DFT results

1. amorphous Si3N4 with surface densities of 4.3 NH2 and 4.3 NH per nm², reaction N-H* + Ru(tmm)(CO)3 → N-Ru(CO)3(tmm·H)* (Ru(tmm)(CO)3 = tricarbonyl(trimethylenemethane)ruthenium) at a full inhibitor layer of butyltrihydroxysilane (bound by Si(nBu)(OH)3 + NH2* → SiC4H11O3* + NH3; 3.4 per nm²), cell footprint 1.16 nm², gas pressure set to 10 Pa: transition-state theory on HSE06-D3(BJ)//r²SCAN+rVV10 (remark: not checked against measurements; from a constrained structure, not a true saddle; its edge-sharing tetrahedra may be unusually reactive; one patch of a glass that a learned potential made; the final products' energy is unknown; the slab has a lower form; with estimated vibrations) log10 of the site-normalised net rate (s⁻¹) at 150 °C, parallel reactions not considered -50.7, log10 of the site-normalised net rate (s⁻¹) at 250 °C, parallel reactions not considered -41.1, log10 of the site-normalised net rate (s⁻¹) at 350 °C, parallel reactions not considered -34.5